TlCaI$_3$ (space group Cmcm, No. 63); DD-RSH-CAM with spin-orbit coupling; calculated excess of the least direct gap over the band gap by DD-RSH-CAM 0.08 eV
Pt$_5$AlP (space group P4/mmm, No. 123); r2SCAN; density 16.40 g/cm³; energy above competing phases -31 meV/atom; cohesive energy 5.72 eV/atom; states at Fermi level 0.12 per eV per atom
Co$_2$RhPt$_2$ (space group I4/mmm, No. 139); r2SCAN; density 15.00 g/cm³; energy above competing phases 42 meV/atom; cohesive energy 5.32 eV/atom; states at Fermi level 0.72 per eV per atom
K$_5$Cu$_3$Cl$_9$ (space group I4mm, No. 107); r2SCAN+rVV10; net magnetic moment 0.06 μB/atom
BaP$_2$N$_4$ (space group Ima2, No. 46); PBE; density 4.46 g/cm³; energy above competing phases -310 meV/atom; cohesive energy 5.10 eV/atom
LuThPt2 (space group Pmn21); r2SCAN; net magnetic moment 0.00 μB/atom
Y$_3$RhTe$_4$ (space group R3m, No. 160); r2SCAN+rVV10; shear modulus 16 GPa; Young's modulus 40 GPa
AgF3 (space group C2221), no spin; r2SCAN; volume 14.0 Å³/atom
cesium dititanate (space group R32, No. 155); r2SCAN; formation energy -2.87 eV/atom
Ba$_3$SrO$_4$ (space group I4/mmm, No. 139); r2SCAN; net magnetic moment 0.00 μB/atom
Cs$_2$Mn$_3$Se$_4$ (space group Ibam, No. 72); PBE; density 4.68 g/cm³; energy above competing phases -104 meV/atom; cohesive energy 3.47 eV/atom
Sr$_2$ZrCl$_8$ (space group P$\bar{1}$, No. 2); r2SCAN; density 2.83 g/cm³; energy above competing phases 29 meV/atom; cohesive energy 4.27 eV/atom
Y$_2$PdPb (space group Fm$\bar{3}$m, No. 225); PBE; net magnetic moment 0.00 μB/atom
Sc$_2$CoSi$_2$ (space group C2/m, No. 12); r2SCAN; volume 16.1 Å³/atom
orthorhombic barium carbonate (space group Pnma, No. 62); r2SCAN+rVV10; calculated band gap 4.93 eV
Tl$_2$SrTa$_2$O$_7$ (space group C2/m, No. 12); HSE06; calculated band gap 2.66 eV